DFT results

Within PBEsol + Boltzmann transport with a constant mean free path, HfNiGe in #62 (r2SCAN structure, axes b < a < c) (remark: the same calculation in r2SCAN missed its lab check; so anisotropic that a polycrystal's value can lie far from the mean) is found to have an apparent Hall density at T = 295 K based on the magnitude of the average RH of 0.327 ×10²² cm⁻³ and a Hall mobility per nm of mean free path at 295 K of 1.88 cm²/(V s).

A Mo atom (bonded to 2 O and 2 Cl, and to O of the surface) of intact adsorbed MoO2Cl2 on fluorinated monoclinic HfO2(001), with 7.6 bridging F per nm² (coverage 0.95 per nm²) was studied in r2SCAN+rVV10 (remark: one of several forms of this termination; the surface is metastable, as it has a lower form; partly dissociated, with a bond stretched by over 18%), where its Mo-O bond length (min) equals 1.66 Å, its distance from Mo to its farthest bonded O neighbor equals 1.76 Å, its Mo-Cl bond length (min) equals 2.25 Å, its distance from Mo to its farthest bonded Cl neighbor equals 2.65 Å, its adsorbate–substrate bond distance d(Mo–O) equals 1.94 Å and its height relative to the topmost heavy atom of the surface before adsorption equals 1.5 Å.